Calculated properties

Calculations on cubic Bi12HfO20 (space group No. 197) with PBEsol yield a formation energy of -1.43 eV per atom.
Calculations on tetragonal Ba6ZnAu (space group No. 139) with PBEsol yield a N(E) within ~0.2 eV of EF of 1.171 states/eV per atom.